{"formula": "BaSr5", "sg": "#123", "xc": "r2SCAN-L", "formation energy from the elements [eV per atom]": 0.01}